With DFT (PBE), we obtain for Ag₂Sc (space group I4/mmm, no. 139) (fixed ScCu₂ cell) a calculated E_g of 0.00 eV.